| Compound | Case | Theory | Fraction of the mode's kinetic energy localized on the defect's H atom | Fraction of the mode's kinetic energy on a Si atom 1.78 Å from the defect's H atom | Fraction of the mode's kinetic energy on a C atom 1.11 Å from the defect's H atom | Angle of the mode eigenvector to a ⟨100⟩ axis at the defect's hydrogen atom [°] |
|---|---|---|---|---|---|---|
| 3C-silicon carbide | H interstitial, 3C polytype, charge +1, Cs symmetry, local vibrational mode: the 2nd highest of 2, a bend or wag of H across its bond to C | DFT (r2SCAN) | 0.76 | 0.10 | 0.04 | 25 |